First-principles data

* Mg3Ni3MnO8 (space group R-3m): r2SCAN+U magnetic moment per atom 0.00 Bohr magnetons per atom
* Fe2Gd2I (space group P63/mmc, hexagonal): r2SCAN magnetic moment per atom 2.30 Bohr magnetons per atom
* Ba5CaMg3 (space group P63/mcm, hexagonal): r2SCAN magnetic moment per atom 0.10 Bohr magnetons per atom
* Ti2Se (space group C2/m): r2SCAN magnetic moment per atom 0.00 Bohr magnetons per atom
* Ba3CoO5 (space group I4/mcm, tetragonal): r2SCAN+U magnetic moment per atom 0.00 Bohr magnetons per atom
* FeAs2O6 (space group C2/m): r2SCAN+U magnetic moment per atom 0.00 Bohr magnetons per atom
* Ba2Cu2P2Te2O13 (space group C2/c): r2SCAN+U magnetic moment per atom 0.00 Bohr magnetons per atom
* Mo3TiV6 (space group P21/m, monoclinic): r2SCAN magnetic moment per atom 0.00 Bohr magnetons per atom
* F6IrLiPd (space group P-31c, trigonal): r2SCAN magnetic moment per atom 0.00 Bohr magnetons per atom
* Co6FeSi3 (space group P21/m, monoclinic): r2SCAN magnetic moment per atom 1.01 Bohr magnetons per atom
* Ba2S6U (space group P42/nmc, tetragonal): r2SCAN+rVV10 magnetic moment per atom 0.22 Bohr magnetons per atom
* C18H12Br5Fe2N6S6 (space group R3): r2SCAN+rVV10 magnetic moment per atom 0.10 Bohr magnetons per atom
* Cd2IrLi3O6 (space group C2/m, monoclinic): r2SCAN magnetic moment per atom 0.00 Bohr magnetons per atom
* Mn3Pd12Ti (space group P4/mmm, tetragonal): r2SCAN magnetic moment per atom 0.00 Bohr magnetons per atom
* Cr2K3P3S12 (space group P21/c, monoclinic): r2SCAN+rVV10 magnetic moment per atom 0.00 Bohr magnetons per atom
* CoMnO8P2 (space group P1, triclinic): r2SCAN+U magnetic moment per atom 0.17 Bohr magnetons per atom